Computed values

An O atom (bonded to 2 In and 2 Zn; 3.16 Å from the defect) at interstitial H (charge -1; as H on metal; nearest metals Zn at 1.6 Å, In at 1.9 Å, In at 3.1 Å, In at 3.3 Å and Zn at 3.5 Å) in amorphous In-Ga-Zn oxide (In:Ga:Zn = 2:1:3) was studied in HSE06 on r²SCAN geometries (remark: such values missed their lab check; a learned potential made the glass; usually not the lowest form at this charge), where its ¹⁷O C_Q equals 3.20 MHz.
An interstitial H atom in BN in F-43m (net spin 1 μB at charge 0 and 0 μB at charge -1, in a metastable form at charge -1) was studied in HSE06 + one-dimensional multiphonon theory (remark: such values missed their lab check badly, and real capture can be far faster), where its direct multiphonon electron capture cross-section at 300 K, charge state 0 equals 6.6e-14 cm², its direct multiphonon electron capture cross-section at 150 K, charge state 0 equals 9.4e-14 cm², its direct multiphonon electron capture cross-section at 450 K, charge state 0 equals 5.3e-14 cm², its Cn (300 K, direct multiphonon capture, defect charge q = 0 before capture) equals 1.2e-06 cm³/s and its local Arrhenius activation energy of the electron-capture cross-section σn at about 300 K, trap charge 0 before capture equals -0.01 eV.
An Ag–vacancy defect pair (Ag_Zn–V_Zn) in wurtzite ZnO (charge +1, spin 1, about C1 symmetry, nucleus: Ag with 4 O at 1.89 to 2.25 Å, part of the defect, 4.67 Å from the atom with the most spin) was studied in PBEsol on HSE06 geometries (remark: transition-metal guests' couplings missed their lab check; the ground state is unsure), where its Fermi contact term a for ¹⁰⁷Ag equals 4.80 MHz and its (A∥ − A_iso)/2 for ¹⁰⁷Ag equals 0.09 MHz.
Within BEEF-vdW on rev-vdW-DF2 geometries, an ordered monolayer of the carboxylic acid C7HF5O2 (R-COOH → RCOO* + ½ H2, R = pentafluorophenyl) on bare W(110) substrate (2.83 molecules per nm², 1 per cell) (remark: not checked against measurements) is found to have a φ (uncoated substrate) of 5.07 eV.
Within ωB97M-V/SMD//B3LYP-D4, the aqueous cleavage of the Ge-Si bond of GeH2(SiH3)-SiH3 (a cluster model of SiGe) by OH⁻ (6 further explicit waters, etchant at 1 mol/L, direct path with no adduct) (remark: this method missed its lab check) is found to have a Gibbs free energy of the reactant complex relative to the separated reactants at 25 °C of 31.5 kJ/mol, a ΔG(INT) relative to isolated reactants (bond cleaved, new group on central atom, T = 25 °C) of 104.6 kJ/mol, a ΔG‡(TS2, H transfer) measured from the separated reactants at 25 °C of 121.0 kJ/mol and a G(product complex) − G(separated reactants) at 25 °C of 19.3 kJ/mol.
Er substituting for Ce in ceria (CeO2) was studied in r²SCAN, where its unpaired electron count excluding 4f shells at charge +2 equals 1, its unpaired electron count excluding 4f shells at charge +1 equals 0.0 and its unpaired electron count excluding 4f shells at charge -1 equals 0.0.
the second transition state in the aqueous cleavage of the Si-C bond of Si(OH)3-CH2Si(OH)3 (a cluster model of SiC or SiCO) by F⁻ (3 further explicit waters, etchant at 1 mol/L, associative path; at this point: Si-C breaks and H transfer) was studied in B3LYP-D4/C-PCM, where its r(Si–C_leaving) equals 2.849 angstrom and its modulus of the imaginary frequency ωi equals 251 1/cm.
The etch step (*Si)3CH + HCl(g) → (*Si)3CCl + H2(g) (HCl replacing H) on (000-1)-oriented 4H-SiC in which every outermost carbon atom carries one hydrogen atom (0.98 nm² cell) was studied in HSE06-D3(BJ)//r²SCAN+rVV10 (remark: not checked against measurements; on the hexagonally stacked one of this polytype's two terraces), where its ΔE_ads prior to reaction (< 0 when bound) equals -0.22 eV, its net energy change from isolated reactants to isolated products equals 0.70 eV, its energy of reaction from infinitely separated reactants to surface-bound products prior to desorption equals 0.63 eV and its desorption energy of the gas-phase product equals 0.08 eV.
Within HSE06 on r²SCAN geometries, an O atom (bonded to 1 In and 3 Zn; 2.74 Å from the defect) at an O vacancy with one H 2.3 Å away (charge -1; as H on metal; the missing O was bonded to 1 In and 4 Zn; the metals nearest to the vacant site are Zn at 1.5 Å, Zn at 1.7 Å, Zn at 2.0 Å, Zn at 2.4 Å and In at 2.4 Å) in amorphous In-Zn oxide (In:Zn = 1:5) (remark: such values missed their lab check; a learned potential made the glass; it may ionize in a larger cell; metals trap two of the electrons, and in HSE06 such forms are almost never as stable as charge +1) is found to have a ¹⁷O C_Q of 1.85 MHz.
Within r²SCAN on HSE06 geometries, Lu substituting for Hf in HfO2 in Pca2_1 (charge 0, spin 1/2, about C1 symmetry, nucleus: Hf with 7 O at 2.03 to 2.21 Å, 2.18 Å from the atom with the most spin) (remark: a lower, rearranged state exists; the defect's images may have set the spin's place; the electron may be partly the host's own) is found to have a spin-up minus spin-down electron count in the atom's Voronoi cell of -0.016 electrons.
Within rev-vdW-DF2, the reaction CH3CH2OH* → CH3CH2O* + H* on Ru(0001) precovered with 1.9 chd per nm² (1.59 nm² cell, chd: 1,3-cyclohexadiene) (remark: this method missed its lab check on clean surfaces' barriers) is found to have an ETS − EIS, with the adsorbed reactant as initial state of 0.55 eV and a reverse Ea relative to isolated adsorbed products of 1.24 eV.
A surface O atom (bonded to H and 2 Sn; level with the adsorbate-free surface's top heavy atom) beside reacted hexafluoroacetylacetone (enol) (split into C5HF6O2 (on Sn) and H (on O)) on bare (110) surface of rutile SnO2 (coverage 0.78 per nm²) was studied in PBEsol ΔSCF on r²SCAN+rVV10 geometries (remark: its lab check passed, but had no case like this; other products may be lower), where its binding energy Eb of the oxygen 1s level with respect to the vacuum level of the surface without adsorbates (calibrated to one measured line) equals 538.45 eV and its O 1s chemical shift referenced to the substrate's own O 1s line equals 1.62 eV.
Within HSE06 on r²SCAN geometries, an O atom (bonded to 1 In, 1 Ga and 1 Zn; 2.84 Å from the defect) at an O vacancy with one H 3.5 Å away (charge -1; as H on metal; the missing O was bonded to 3 In and 1 Zn; the metals nearest to the vacant site are Zn at 1.5 Å, Zn at 1.7 Å, Zn at 1.8 Å, Zn at 2.4 Å and Zn at 3.2 Å) in InGaZnO4 in the amorphous state (remark: such values missed their lab check; a learned potential made the glass; metals trap two of the electrons, and in HSE06 such forms are almost never as stable as charge +1; includes a lasting rearrangement of the glass) is found to have a ¹⁷O C_Q of -3.79 MHz.
Within RPBE on rescaled r²SCAN geometries, a suspended (112)-oriented film, 0.41 nm in thickness, of Pt2Si in I4/mmm (2 atomic layers) (remark: this method missed its lab check on elements' work functions) is found to have a work function Φ of 5.24 eV.
O2 on O/Ir(211) at an O precoverage of 9.1 atoms/nm² (1.09 nm² cell) was studied in RPBE//rev-vdW-DF2 (remark: the same calculation in rev-vdW-DF2 missed its lab check on clean surfaces; the layer rearranges into a higher form than its reference, and a lower one may exist; it may split as it lands; the layer has a lower arrangement that the search missed; the search may have missed a lower arrangement of the layer), where its change in adsorption energy relative to the clean surface (positive = weaker binding) equals 1.92 eV.
Within r²SCAN+rVV10, the band of the bend of OH bonded to Hf and Si (the lower in wavenumber of 2 such; one mode per cell) at the reacting site before the step Hf-O-H* + GaMe3 → Hf-O-GaMe2* + CH4 (earlier: HfCl4 binds at O-H and loses Cl as HCl, then H2O replaces the grafted group's Cl with OH, releasing HCl (three times)) on hydroxylated α-cristobalite SiO2(101) (single silanols, 4.9 OH/nm²) (1.6 nm² cell) (remark: not checked against measurements; less sure, as it couples to atoms that were held) is found to have an infrared intensity per cell for polarization perpendicular to the surface of 16 km/mol.
substitutional Mn at an Al site of the coincidence interface joining Al-terminated θ-phase CuAl2(001) to N-terminated WC-structured TaN(0001) (substituting for Al 2.7 Å from the interface plane, one solute atom per 1.08 nm², matched at 3:15 surface cells, rotated by 15°, TaN strained by 0.1% and -3.7%) was studied in r²SCAN (remark: not checked against measurements; an idealized interface, with no sites tried inside the TaN), where its E_seg relative to a substitutional site in bulk CuAl2 (negative if bound) equals -0.28 eV.
The etch step (*Ge)GeH2(OH) + HF(g) + H2O(g) → *GeH + GeH2F(OH)(g) + H2O(g) (HF breaking the last Ge-Ge back bond, with H2O as the proton's relay) on H-terminated Ge(111) (one H per surface Ge atom) (1.25 nm² cell) was studied in transition-state theory on HSE06-D3(BJ)//r²SCAN+rVV10 (remark: r2SCAN+rVV10 missed its lab check on barriers; this method's largest rise lies between other states), where its log₁₀ of the surface reaction rate constant k (s⁻¹) from the adsorbed state at 25 °C equals -16.2, its log₁₀ of the surface reaction rate constant k (s⁻¹) from the adsorbed state at 250 °C equals -4.2 and its log₁₀ of the surface reaction rate constant k (s⁻¹) from the adsorbed state at 600 °C equals 2.1.
Within r²SCAN, As on O's site in monoclinic ZrO2 in P21/c (on the O site with 3 Zr neighbours at a mean 2.09 Å, net spin 0 μB at charge +3 and 1 μB at charge +2, in a metastable form at charge +3) (remark: it has rearranged away from the named sites; one charge is never the lowest (negative U); such values missed their lab check) is found to have a relaxation energy in charge state +3, from the equilibrium geometry of charge state +2 of 1.38 eV, an electron–phonon coupling strength (Huang–Rhys factor) in charge state +3, from the geometry of charge state +2 of 29, an effective phonon frequency ħΩ for charge state +3 in the +3/+2 configuration coordinate diagram of 43 meV, a relaxation energy in charge state +2, from the equilibrium geometry of charge state +3 of 1.37 eV, an electron–phonon coupling strength (Huang–Rhys factor) in charge state +2, from the geometry of charge state +3 of 50 and an effective phonon frequency ħΩ for charge state +2 in the +3/+2 configuration coordinate diagram of 24 meV.
Within r²SCAN, cleavage through a sheet of Cu on Ti sites in the (100) plane of TiN in Fm-3m (2.79 Cu per nm² or 1 per 4 primitive cells of the plane, neutral cell, cut between atomic planes 2.12 Å apart, with Ti and N outermost on both sides) is found to have a rigid-body separation energy E_sep at a crack opening of 2.2 Å of 3.168 J m-2 and a rigid separation energy in the large-separation limit of 3.415 J m-2.
An O atom (bonded to 2 Ga and 2 Zn at 1.86 to 2.21 Å) in amorphous Ga-Zn mixed oxide with a molar Ga-to-Zn ratio of 1:1 (defect-free, quenched sample 3) was studied in HSE06 on r²SCAN geometries (remark: such values missed their lab check; a learned potential made the glass; the sign means little, as η is near 1), where its ¹⁷O C_Q equals -2.37 MHz.
Re substituting for Al in w-AlN (charge +3, spin 1/2, about Cs symmetry, nucleus: N with 1 Re at 1.88 Å and 3 Al at 1.99 to 2.01 Å, 1.88 Å from the atom with the most spin) was studied in PBEsol on HSE06 geometries, where its a_iso(¹⁴N) equals -0.81 MHz, its axial part b of the ¹⁴N hyperfine interaction (A∥ = a_iso + 2b) equals 4.40 MHz, its ¹⁴N nuclear quadrupole coupling constant equals -1.12 MHz and its spin-up minus spin-down electron count in the atom's Voronoi cell equals 0.085 electrons.
The reaction Si-O + NH3 → Si-NH2 + H-O of one molecule with one Si-O bond in Zn2SiO4 in the amorphous state (mean over 3 typical bonds) was studied in r²SCAN+rVV10 (remark: barely checked against measurements; a learned potential made the glass; probably about 0.2 eV too low, to judge by coupled cluster on molecules; the search is unsure in glasses with a metal; at some sites the attacked bond doesn't fully break; includes the molecule's move from another atom, where it may react more easily; at some sites a higher saddle may lie on the way), where its reaction barrier measured from the molecule's most stable state beside the bond equals 1.59 eV.
Cu substituting for Hf in CdI2-type HfS2 was studied in r²SCAN+rVV10 (remark: this charge state isn't settled), where its Q_Bader(Cu), q = -1 equals 0.85 e.
Within r²SCAN on HSE06 geometries, Ta substituting for Ga in zinc-blende GaP in F-43m (charge 0, spin 1, about Td symmetry, nucleus: Ga with 4 P at 2.35 to 2.37 Å, 3.89 Å from the atom with the most spin, mean of 12 alike) is found to have a spin-up minus spin-down electron count in the atom's Voronoi cell of 0.024 electrons.
the first transition state of Ti-O bond breaking in the aqueous etching of TiO2 by HF (modeled with the Ti(OH)3-OTi(OH)3 cluster) (no further explicit waters, etchant at 1 mol/L, a path on which the metal first binds the new group; at this point: Ti-F forms and H transfer) was studied in ωB97M-V/SMD//B3LYP-D4, where its Wiberg bond order between the central Ti and the leaving O equals 0.77, its intrinsic atomic orbital (IAO) charge on the Ti center equals 1.52 e, its IAO partial charge of the leaving oxygen atom equals -0.74 e and its Wiberg bond order of the Ti–F bond being formed equals 0.13.
H2O adsorbed on Mo(110) precovered with 2.3 acac per nm² (1.75 nm² cell, acac: acetylacetonate) was studied in rev-vdW-DF2 (remark: the layer has a lower arrangement that the search missed), where its Bader charge on the adsorbate (net) equals 0.01 e, its change in work function due to adsorption equals -0.12 eV and its harmonic ν_max of the adsorbate equals 3609 1/cm.
one Sr atom on a free-standing GaS monolayer missing one S atom from its upper face was studied in r²SCAN+rVV10 (remark: not checked against measurements), where its Eb(top→bottom) through the sheet, referenced to the landing site equals 2.35 eV and its energy barrier for penetration through the sheet from below, measured from the landing site equals 2.11 eV.
Within r²SCAN+rVV10, the Ru/o-HfO2/Ru stack in short circuit ((111)-oriented Pca2_1 film, (0001)-oriented metal) (6 cation planes thick, hcp Ru strained to fit the film, abrupt single-domain model, polarization counted from cubic fluorite, with 1/2 H added for each outermost cation at its top interface, polarized toward the top interface, at the interface that the polarization points toward) (remark: not checked against measurements) is found to have an areal number density of film H to electrode Ru contacts of 4.5 per nm², a shortest contact distance between film H and electrode Ru atoms of 1.66 angstrom, an average H(film)–Ru(electrode) contact distance of 1.67 angstrom, an areal number density of film O to electrode Ru contacts of 6.7 per nm², a shortest contact distance between film O and electrode Ru atoms of 2.07 angstrom and an average O(film)–Ru(electrode) contact distance of 2.14 angstrom.
a single Au adatom at an A step (with a square microfacet) of Zn(0001) was studied in RPBE, where its energy change for attachment to the step from the lower terrace, relative to the terrace site equals -0.725 eV.
Within r²SCAN on HSE06 geometries, Fe on Ge's site in rutile GeO2 in P42/mnm (charge +1, spin 3/2, about D2h symmetry, nucleus: Fe with 6 O at 1.84 to 1.88 Å, part of the defect and with the most spin) (remark: transition-metal guests' couplings missed their lab check; the orbital term is left out, and may be large) is found to have an isotropic hyperfine constant a of iron-57 of -11.8 MHz and an axial component T of the ⁵⁷Fe hyperfine tensor (A∥ = a_iso + 2T) of 0.90 MHz.
An O atom (in C13H17HfO; bonded to C and Hf) of reacted Hf(MeCp)2Me(OMe) (split into C13H17ClHfO (with Cl from the slab, with no bond to the surface) and CH3 (on Si)) on Si(100)-(2×1), with one Cl on each dimer atom (coverage 0.42 per nm²) was studied in PBEsol ΔSCF on r²SCAN+rVV10 geometries (remark: its lab check passed, but had no case like this; other products may be lower), where its binding energy Eb of the oxygen 1s level with respect to the vacuum level of the surface without adsorbates (calibrated to one measured line) equals 536.16 eV.